Calculated properties

| crystal | space group | functional | result |
|---|---|---|---|
| AgAuZn6 | R-3, #148 | DFT (r2SCAN) | elastic constant (C15) -4.6 GPa |
| orthorhombic silicon phosphide | - | r²SCAN+rVV10 | mean Bader charge (Si) 1.49 e; mean Bader charge (P) -1.49 e |
| Ti2Nb3Mo2 | C2/m, #12 | DFT (r2SCAN) | formation energy -0.03 eV per atom |
| NdAuSb | P63/mmc | DFT (r2SCAN) | mean Bader charge (Nd) 1.63 e; mean Bader charge (Au) -0.95 e; mean Bader charge (Sb) -0.68 e |
| Ca2AlNbO6 | P21/c | DFT (r2SCAN) | electrons per atom (filled shells, Al 3p) 0.7; band centre from the valence band top (filled shells, Al 3p) -3.69 eV; electrons per atom (filled shells, Nb 4d) 2.6; band centre from the valence band top (filled shells, Nb 4d) -3.51 eV; electrons per atom (filled shells, O 2p) 5.1; band centre from the valence band top (filled shells, O 2p) -1.96 eV |
| YMgZn4 | P6/mmm | DFT (r2SCAN) | electrons per atom (filled shells, Y 4d) 2.8; band centre from the Fermi level (filled shells, Y 4d) -1.77 eV; electrons per atom (filled shells, Zn 3d) 10; band centre from the Fermi level (filled shells, Zn 3d) -7.42 eV |
| Fe4Pt5Au | P4/mmm | DFT (r2SCAN) | mean interband ε2 from 800 to 2500 nm 26 |
| Mg2Pd4Pt2B | I4/mmm | DFT (r2SCAN) | colour CIELAB (L*) 83; colour CIELAB (a*) 1; colour CIELAB (b*) 5; colour CIELAB (C*) 5 |
| Ta2Nb3Mo2 | C2/m, #12 | DFT (r2SCAN) | resistivity times mean free path along worst axis 8.07 ×10⁻¹⁶ Ω m² |
| K2NaPuF8 | I4/mmm, #139 | r²SCAN+U | nearest neighbours (Pu–F) 2.18 Å; nearest neighbours (Na–F) 2.48 Å; nearest neighbours (K–F) 2.65 Å |
| Rb2U2NpS6 | C2/m, #12 | r²SCAN+rVV10 | magnetisation 0.31 T; spin polarisation at Fermi level 100 % |
| LiNbFeSi | F-43m, #216 | DFT (r2SCAN) | electrons per atom (filled shells, Nb 4d) 4.5; band centre from the valence band top (filled shells, Nb 4d) -2.39 eV; electrons per atom (filled shells, Fe 3d) 7.0; band centre from the valence band top (filled shells, Fe 3d) -1.53 eV; electrons per atom (filled shells, Si 3p) 3.2; band centre from the valence band top (filled shells, Si 3p) -3.46 eV |